DFT results

Within revPBE, Lu2HgCd (I4/mmm, #139) is found to have a density of states within about 0.4 eV of the Fermi level of 0.710 states/eV per atom.